First-principles data

r2SCAN meta-GGA predicts that Ba3In2Sb4 (#62) (non-spin-polarized) has a volume of 37.6 A^3/atom.